DFT results

crystal & system & theory & remark & result \\
\hline
bond-breaking step that turns adsorbed SiClCH₂CHCH₂ into adsorbed SiCH₂CHCH₂ plus chlorine adatom on Co/Si-terminated CoSi₂(110) & - & harmonic transition-state theory on r2SCAN+rVV10//rev-vdW-DF2 & the same calculation in rev-vdW-DF2 missed its lab check on barriers & log10(k_rev/s⁻¹) at 300 °C, per site at unit coverages 7.9 \\
CH₃C* → CH₂C* + H* step on a θ-CuAl₂(101) slab with mixed Al/Cu termination & - & harmonic transition-state theory on rev-vdW-DF2 & this method missed its lab check on barriers; the surface itself rearranges & log10(k_rev/s⁻¹) at 300 °C, per site at unit coverages 5.1 \\
reaction Ni(tmeda)Cl* + AlH(CH3)2Cl* → NiH(tmeda)Cl* + Al(CH3)2Cl* on Al-terminated NiAl(100) & tmeda: tetramethylethylenediamine & harmonic transition-state theory on RPBE//rev-vdW-DF2 & the barrier may be far too high, as the path may not begin at the reactant's lowest pose; no saddle, as the path falls straight to the products & log10(k_rev/s⁻¹) at 300 °C, per site at unit coverages 2.6 \\
the reaction AlH(CH3)2* → AlH(CH3)* + CH3* on Al-terminated RuAl(100) precovered with 1.9 dmbd per nm² & 1.61 nm² cell, dmbd: 2,3-dimethylbutadiene & harmonic transition-state theory on rev-vdW-DF2 & this method missed its lab check on clean surfaces' barriers; the program warned about an electronic state & log10(k_rev/s⁻¹) at 300 °C, per site at unit coverages 5.1 \\
reaction PtO(Cp)* → Pt(Cp)* + O* on Pt(111) & - & harmonic transition-state theory on RPBE//rev-vdW-DF2 & - & log10(k_rev/s⁻¹) at 300 °C, per site at unit coverages 1.6 \\
reaction MoCp(NO)* → Mo(Cp)* + NO* on Mo(110) & - & harmonic transition-state theory on optB88-vdW//rev-vdW-DF2 & the same calculation in rev-vdW-DF2 missed its lab check on barriers; an adsorbate's ring lies on the surface, and has nearly left its metal; only an estimate, as no saddle converged & log10(k_rev/s⁻¹) at 300 °C, per site at unit coverages 6.9 \\
H transfer from N₂H₄* to hfac* to form Hhfac* and NH₂NH* on the Rh(100) surface & Hhfac: hexafluoroacetylacetone (enol), hfac: hexafluoroacetylacetonate & harmonic transition-state theory on RPBE//rev-vdW-DF2 & - & log10(k_rev/s⁻¹) at 300 °C, per site at unit coverages 8.9 \\
the reaction IrCp(CO)* → Ir(Cp)* + CO* on Ir(100) & - & harmonic transition-state theory on r2SCAN+rVV10//rev-vdW-DF2 & the same calculation in rev-vdW-DF2 missed its lab check on barriers; an earlier saddle may be higher & log10(k_rev/s⁻¹) at 300 °C, per site at unit coverages 4.7 \\
HCOOH* → CHOH* + O* on Ru(0001) precovered with 2.9 PF₃/nm² & cell cross-section 1.02 nm^2 & harmonic transition-state theory on rev-vdW-DF2 & this method missed its lab check on clean surfaces' barriers; an adsorbed state may be short-lived & log10(k_rev/s⁻¹) at 300 °C, per site at unit coverages 2.2 \\
reaction HI* → H* + I* on Al/Rh-terminated RhAl(110) precovered with 4.9 I per nm² & cell cross-section 1.01 nm^2 & harmonic transition-state theory on RPBE//rev-vdW-DF2 & a lower path, on which other bonds change too, may exist & log10(k_rev/s⁻¹) at 300 °C, per site at unit coverages 2.0; log10 of the reactive sticking coefficient at 300 °C, neglecting site blocking by the layer -8.9 \\
reaction cyclo[CH(CH₂CH₃)CH₂CH₂CH₂CH₂]* → cyclo[C(CH₂CH₃)CH₂CH₂CH₂CH₂]* + H* on Al-terminated Ni₂Al₃(101̄1) & - & harmonic transition-state theory on RPBE//rev-vdW-DF2 & - & log10(k_rev/s⁻¹) at 300 °C, per site at unit coverages -2.7; base-10 logarithm of the reactive sticking coefficient at 300 °C -21.6 \\
Si₃H₈(ads) → SiH₃SiH₂SiH₂(ads) + H(ads) over Cp-precovered (1.9 per nm²) Ni/Si-terminated NiSi(111) & cell cross-section 1.54 nm^2 & harmonic transition-state theory on RPBE//rev-vdW-DF2 & getting through the layer probably has a higher barrier & log10(k_rev/s⁻¹) at 300 °C, per site at unit coverages -0.1; log10 of the reactive sticking coefficient at 300 °C, neglecting site blocking by the layer -10.2 \\
dissociation of SiI₃* into SiI₂* and I* on Si-terminated hexagonal MoSi₂(101̄1) & - & harmonic transition-state theory on optB88-vdW//rev-vdW-DF2 & the same calculation in rev-vdW-DF2 missed its lab check on barriers; the surface itself rearranges; further bonds break past the saddle & log10(k_rev/s⁻¹) at 300 °C, per site at unit coverages 5.5 \\
reaction Zr(Cp)* + H* → Zr* + CpH* on Al-terminated D023-ZrAl3(110) & - & harmonic transition-state theory on r2SCAN+rVV10//rev-vdW-DF2 & the same calculation in rev-vdW-DF2 missed its lab check on barriers; only an estimate, as no saddle converged & log10(k_rev/s⁻¹) at 300 °C, per site at unit coverages 1.1 \\
the reaction Si2H6* → 2 SiH3* on Si-terminated NiSi2(111) precovered with 9.5 Cl per nm² & 1.15 nm² cell & harmonic transition-state theory on RPBE//rev-vdW-DF2 & the surface itself rearranges; the layer rearranges into a higher form than its reference, and a lower one may exist; no saddle, and the path may rise further & log10(k_rev/s⁻¹) at 300 °C, per site at unit coverages 3.2; log10 of the reactive sticking coefficient at 300 °C, neglecting site blocking by the layer -39.4 \\
reaction TiCpCl3* + SiI3* → TiCpCl2* + SiClI3* on Si/Ti-terminated Ti5Si3(0001) & - & harmonic transition-state theory on optB88-vdW//rev-vdW-DF2 & the same calculation in rev-vdW-DF2 missed its lab check on barriers; the program warned about an electronic state; an adsorbate's ring lies on the surface, and has nearly left its metal; an adsorbed state has a lower form, perhaps behind a barrier; a pose with a barely broken bond is lower; the path may rise further; a much lower path may exist; only an estimate, as no saddle converged; further bonds break past the saddle & log10(k_rev/s⁻¹) at 300 °C, per site at unit coverages 4.4 \\
the reaction AlH(CH3)2* → AlH(CH3)* + CH3* on Al/Sc-terminated Al3Sc(111) precovered with 4.3 N(CH3)2 per nm² & 1.16 nm² cell & harmonic transition-state theory on optB88-vdW//rev-vdW-DF2 & the same calculation in rev-vdW-DF2 missed its lab check on clean surfaces' barriers; the layer rearranges into a higher form than its reference, and a lower one may exist; the barrier may be far too high, as the path may not begin at the reactant's lowest pose; the surface itself rearranges & log10(k_rev/s⁻¹) at 300 °C, per site at unit coverages -0.9 \\
reaction Ru(chd)(CO)* → Ru(chd)* + CO* on Ru/Si-terminated CsCl-type RuSi(110) precovered with 14.4 Si per nm² & 0.97 nm² cell, chd: 1,3-cyclohexadiene & harmonic transition-state theory on r2SCAN+rVV10//rev-vdW-DF2 & the same calculation in rev-vdW-DF2 missed its lab check on clean surfaces' barriers; the surface itself rearranges; an adsorbed state may be short-lived; the saddle has no imaginary mode on a rigid slab & log10(k_rev/s⁻¹) at 300 °C, per site at unit coverages 4.9 \\
CoCl₂* dissociation to CoCl* and Cl* on the Al/Co-terminated CoAl(110) surface at a preadsorbed C₂H₅ coverage of 5.5 nm⁻² & cell cross-section 0.91 nm^2 & harmonic transition-state theory on rev-vdW-DF2 & this method missed its lab check on clean surfaces' barriers; the program warned about an electronic state; the layer rearranges into a higher form than its reference, and a lower one may exist; the saddle has no imaginary mode on a rigid slab; the search may have missed a lower arrangement of the layer & log10(k_rev/s⁻¹) at 300 °C, per site at unit coverages 3.1 \\
SiH₂Cl₂* scission to SiHCl₂* + H* on Si-terminated IrSi (011) (axis convention b < a < c) precovered by 8.9 Cl nm⁻² & cell cross-section 1.57 nm^2 & harmonic transition-state theory on r2SCAN+rVV10//rev-vdW-DF2 & the same calculation in rev-vdW-DF2 missed its lab check on clean surfaces' barriers; the layer rearranges into a higher form than its reference, and a lower one may exist; an adsorbed state may be short-lived & log10(k_rev/s⁻¹) at 300 °C, per site at unit coverages -2.2 \\
step TiF₄* + SiI₃* → TiF₃* + SiFI₃* on the Si/Ti-terminated (131) facet of C54-TiSi₂ (axes a < b < c) & - & harmonic transition-state theory on rev-vdW-DF2 & this method missed its lab check on barriers; an adsorbate has partly split; close to its periodic image, so may depend on the cell's size; only an estimate, as no saddle converged & log10(k_rev/s⁻¹) at 300 °C, per site at unit coverages 0.7 \\
reaction Br2* → 2 Br* on Al-terminated γ-TiAl(110) & - & harmonic transition-state theory on rev-vdW-DF2 & this method missed its lab check on barriers; no saddle, as the path falls straight to the products; a reactant or product has no intact minimum & log10(k_rev/s⁻¹) at 300 °C, per site at unit coverages -6.9 \\
the reaction Al(CH3)3F* + WOF3* → Al(CH3)2F* + WO(CH3)F3* on W(110) & - & harmonic transition-state theory on rev-vdW-DF2 & this method missed its lab check on barriers; a bond is so stretched that an adsorbate may be little more than its pieces; a lower path, on which other bonds change too, may exist; further bonds break past the saddle & log10(k_rev/s⁻¹) at 300 °C, per site at unit coverages -2.7 \\
Langmuir–Hinshelwood reaction between MoF₅* and H* giving MoF₄* and HF* on Mo/N-terminated beta-Mo₂N(001) & - & harmonic transition-state theory on optB88-vdW//rev-vdW-DF2 & the same calculation in rev-vdW-DF2 missed its lab check on barriers; a lower minimum than the products' lies just after the saddle; the path's real top is probably higher; only an estimate, as no saddle converged & log10(k_rev/s⁻¹) at 300 °C, per site at unit coverages 8.4 \\
the reaction SiBr2N(CH3)2* → SiBrN(CH3)2* + Br* on Si-terminated HfSi(210) (axes b < c < a) & - & harmonic transition-state theory on RPBE//rev-vdW-DF2 & no saddle was found on the path & log10(k_rev/s⁻¹) at 300 °C, per site at unit coverages 3.4 \\
the reaction Zn(C2H5)Cl* → Zn(C2H5)* + Cl* on Co(0001) & - & harmonic transition-state theory on optB88-vdW//rev-vdW-DF2 & the same calculation in rev-vdW-DF2 missed its lab check on barriers; no saddle, as the path falls straight to the products; a reactant or product has no intact minimum & log10(k_rev/s⁻¹) at 300 °C, per site at unit coverages 3.8 \\
reaction SiI* + H* → HI* + Si* on Si-terminated TaSi2(10-12) precovered with 7.9 Si per nm² & cell cross-section 1.53 nm^2 & harmonic transition-state theory on rev-vdW-DF2 & this method missed its lab check on clean surfaces' barriers & log10(k_rev/s⁻¹) at 300 °C, per site at unit coverages 12.2 \\
Al(CH₃)₂* + Ti(CH₃)Cl₃* → Al(CH₃)₂Cl* + Ti(CH₃)Cl₂* on Al₃Ti(110) (Al termination) & - & harmonic transition-state theory on rev-vdW-DF2 & this method missed its lab check on barriers; an adsorbate has partly split; further bonds break past the saddle & log10(k_rev/s⁻¹) at 300 °C, per site at unit coverages 11.5 \\
the reaction Ni(CO)* → Ni* + CO* on Ni-terminated δ-Ni2Si(100) (axes b < a < c) precovered with 15.3 Si per nm² & 1.05 nm² cell & harmonic transition-state theory on RPBE//rev-vdW-DF2 & the surface itself rearranges; the barrier may be far too high, as the path may not begin at the reactant's lowest pose & log10(k_rev/s⁻¹) at 300 °C, per site at unit coverages 13.1 \\
hydrogen transfer to the surface (Si₃H₈* → SiH₃SiHSiH₃* + H*) on tetragonal WSi₂(112) with Si termination and an initial Si adatom density of 9.6 nm⁻² & cell cross-section 1.24 nm^2 & harmonic transition-state theory on rev-vdW-DF2 & this method missed its lab check on clean surfaces' barriers; the surface itself rearranges & log10(k_rev/s⁻¹) at 300 °C, per site at unit coverages 2.2 \\
the reaction SiH2I2* → SiHI2* + H* on Co/Si-terminated CoSi(100) precovered with 20.5 Co per nm² & 1.17 nm² cell & harmonic transition-state theory on rev-vdW-DF2 & this method missed its lab check on clean surfaces' barriers; an adsorbed state may be short-lived; the saddle is mainly another motion than the bond's breaking; further bonds break past the saddle & log10(k_rev/s⁻¹) at 300 °C, per site at unit coverages -2.5 \\
reaction Cu(Cp)* → Cu(cyclo[CCHCHCHCH])* + H* on Cu(111) & - & harmonic transition-state theory on rev-vdW-DF2 & this method missed its lab check on barriers; an adsorbate's ring lies on the surface, and has nearly left its metal & log10(k_rev/s⁻¹) at 300 °C, per site at unit coverages 6.4 \\